Ru(0001) with 1 ML of H in fcc sites, surface Ru atom (bonded to 2 H and 9 Ru, and to O of the adsorbate; level with the adsorbate-free surface's top heavy atom; one of 2 alike) beside intact adsorbed O3, adsorbed at a surface density of 0.99 × 10¹⁴ per cm² by r2SCAN ΔSCF on r2SCAN+rVV10 geometries (remark: at best metastable, as a reacted form is lower; a bond of the surface opens) => EB(Ru 3d5/2) (EF = 0, calibrated to one experimental line) 279.84 eV, ΔEB(Ru 3d5/2) relative to the substrate line -0.15 eV, initial-state Ru 3d5/2 chemical shift referenced to the substrate signal -0.10 eV, ΔBE_final(Ru 3d5/2) vs. substrate peak -0.05 eV
clean (110)-oriented RuAl surface, surface Ru atom (bonded to 6 Al and 4 Ru, and to Si and Br of the adsorbate; 0.2 Å above the adsorbate-free surface's top heavy atom) beside reacted SiBr4 (split into BrSi (on Ru), 2 × Br (on Al and Ru) and Br (on Ru)), adsorbed at a surface density of 1.00 × 10¹⁴ per cm² by PBEsol ΔSCF on r2SCAN+rVV10 geometries (remark: its lab check passed, but had no case like this; its calibration, in a metal, may not carry over; other products may be lower) => EB(Ru 3d5/2) (EF = 0, calibrated to one experimental line) 279.06 eV